Simulation summary

With PBEsol, we obtain for CoSi2 (Fm-3m) (fluorite-type structure, in shear on (110) along [1-10], other stresses relaxed) (remark: not checked against measurements; in r2SCAN an instability sets in before the peak) an engineering shear strain at peak shear stress of 49 %.